Calculated properties

ωB97X-D3(BJ) run on gaseous OsMe4⁺, doublet, cation of: tetramethylosmium finished: Os-C distance (center to ligand) = 1.991 Å, smallest C-Os-C angle = 108 degrees, largest C-Os-C angle = 110 degrees